DFT results

With PBEsol, we obtain for orthorhombic Ba2SmCu3O7 (ε_biax = -3% in the (001) plane) a longest center-to-vertex distance in the Sm coordination polyhedron of 2.385 angstrom and an ε⊥ (normal to the (001) plane) of 2.783 %.